Calculated properties

Al1 As6 Ga2 In3 [Cm] by MACE-MPA-0 (machine-learned potential) => bulk modulus B 57 GPa
ScP2S4Br [P4/mmm] by r2SCAN => D(E) averaged from about 0.2 eV below to about 0.2 eV above EF 0.262 states/eV per atom